Calculated properties

Q: What does HSE06 give for the (001) surface of SrFeF5 (P21/c) (ending in F over F and F, from the bulk band edges)?
A: The ionisation energy is 9.7 eV.

Task: estimate the HSE06 result for the (310) surface of Mg3NiO4 (Pm-3m) (ending in half a plane of Mg2O2 over MgO (out of MgNiO2) and Mg2O2, from the bulk band edges).
Answer: ionisation energy 5.7 eV

Q: What does HSE06 give for the (001) La₂Zn₂O₅ surface (Pnma) (2 O termination above O, from the bulk band edges)?
A: The ionisation energy is 5.1 eV.

Q: What does HSE06 give for the (101) surface of tetragonal LaVO4 (I41/amd) (ending in La over 2 O, from the bulk band edges)?
A: The ionisation energy is 6.2 eV.

Q: What does r2SCAN give for the (112̄0) Sc₆MoO₁₂ surface (R3̄) (Sc termination above O, O, Sc and O, from the bulk band edges)?
A: The ionisation energy is 5.2 eV.

Task: estimate the HSE06 result for the (001) MgGe₂O₅ surface (P1̄) (a half-occupied layer of Ge termination above O, from the bulk band edges).
Answer: ionisation energy 8.4 eV

Task: estimate the HSE06 result for the (112̄0) C₈H₂Mn₂O₆ surface (R3̄) (MnO termination above O, from the bulk band edges).
Answer: ionisation energy 5.4 eV

Task: estimate the r2SCAN result for the (001) AgCuCdSiSe₄ surface (I4̄) (Cu (out of AgCu) termination above 2 Se, from the bulk band edges).
Answer: ionisation energy 5.0 eV

Q: What does HSE06 give for the (100) Sr₄(CN₂)N₂ surface (Pnma) (Sr termination above N, N and Sr, from the bulk band edges) (remark: The ionisation energy lies outside the usual range, so it may be wrong)?
A: The ionisation energy is 2.0 eV.

Q: What does HSE06 give for the (001) surface of GeAsP (P21) (ending in As over P, from the bulk band edges)?
A: The ionisation energy is 5.6 eV.

Q: What does r2SCAN give for the (201) lanthanum disulphide surface (Pnma) (S termination above S and 2 S, from the bulk band edges)?
A: The ionisation energy is 4.8 eV.

Q: What does r2SCAN give for the (110) Sr₃Cu₂O₅ surface (Immm) (2 O termination above Sr₃Cu₂O₃, from the bulk band edges)?
A: The ionisation energy is 5.3 eV.

Task: estimate the r2SCAN+rVV10 result for the (0001) Mg₃BiSb surface (P3m1) (a half-occupied layer of Mg termination above Sb, from the bulk band edges).
Answer: ionisation energy 3.7 eV

Task: estimate the r2SCAN result for the (001) disodium tin trioxide surface (C2/c) (a half-occupied layer of Na termination above 3 O, from the bulk band edges).
Answer: ionisation energy 2.9 eV

Q: What does HSE06 give for the (101̄2) ScAlTeO₆ surface (P3̄1c) (2 O termination above 2 O and AlTe, from the bulk band edges)?
A: The ionisation energy is 8.9 eV.

Task: estimate the r2SCAN+rVV10 result for the (0001) 3R-tungsten(IV) selenide surface (Se termination above W, from the bulk band edges).
Answer: ionisation energy 5.0 eV
Measurements on WSe2 (P63/mmc) find an ionisation energy of 5.3 eV ((0001) face, photoemission).

Q: What does r2SCAN+rVV10 give for the (0001) Bi₅Ga₃Cl₁₂ surface (R3̄c) (Bi termination above 3 Cl, from the bulk band edges)?
A: The ionisation energy is 6.6 eV.

Task: estimate the r2SCAN+rVV10 result for the (100) Sr₃P₄ surface (Fdd2) (P termination above P and 3 Sr, from the bulk band edges).
Answer: ionisation energy 3.7 eV

Q: What does r2SCAN+U give for the (011̄2) NASICON-type MnTi₄(PO₄)₆ surface (P termination above 2 O, from the bulk band edges)?
A: The ionisation energy is 9.5 eV.

Q: What does HSE06 give for the (100) surface of AgCd2GaS4 (Pmn21) (ending in AgGaS2 over S, from the bulk band edges)?
A: The ionisation energy is 6.6 eV.

Task: estimate the r2SCAN result for the (311) surface of AlMo4S8 (F-43m) (ending in S over S, Al (out of AlMo) and 2 Mo, from the bulk band edges).
Answer: ionisation energy 5.4 eV

Q: What does HSE06 give for the (001) CaN₂F₂ surface (C2/m) (N termination above N, from the bulk band edges)?
A: The ionisation energy is 10.3 eV.

Q: What does HSE06 give for the (010) Ag₃VSe₂S₂ surface (Cmm2) (a half-occupied layer of Ag termination above S, from the bulk band edges)?
A: The ionisation energy is 6.8 eV.

Task: estimate the HSE06 result for the (11̄0) CuP₁₅ surface (P1̄) (2 P termination above P, from the bulk band edges).
Answer: ionisation energy 5.6 eV

Q: What does r2SCAN+U+rVV10 give for the (201̄) monoclinic CoC₂O₄·2H₂O surface (2 H termination above O and CoC₂O₄, from the bulk band edges)?
A: The ionisation energy is 4.9 eV.

Task: estimate the HSE06 result for the (111) Ba₂MnTeO₆ surface (Fm3̄m) (a half-occupied layer of Mn termination above BaO₃, from the bulk band edges).
Answer: ionisation energy 3.8 eV

Q: What does HSE06 give for the (310) SbS₂ surface (C2/m) (S termination above Sb, from the bulk band edges)?
A: The ionisation energy is 5.6 eV.

Q: What does HSE06 give for the (001) surface of AgMg2InSe4 (Cm) (ending in Se over In, from the bulk band edges)?
A: The ionisation energy is 5.2 eV.

Q: What does r2SCAN give for the (0001) surface of Sr3Mg2Cu2P4 (P-3m1) (ending in Mg over P, from the bulk band edges)?
A: The ionisation energy is 2.6 eV.

Q: What does r2SCAN give for the (010) SmCuS₂ surface (P2₁/c) (Sm termination above S, from the bulk band edges) (remark: 4f levels left out)?
A: The ionisation energy is 3.5 eV.

Q: What does r2SCAN+U give for the (011) surface of MnGe2F6 (P21/c) (ending in half a plane of F over Ge, half a plane of F and GeF, from the bulk band edges)?
A: The ionisation energy is 6.8 eV.

Task: estimate the r2SCAN+rVV10 result for the (101) MgZnSe₂ surface (I4̄2d) (a half-occupied layer of Se termination above Zn, from the bulk band edges).
Answer: ionisation energy 7.0 eV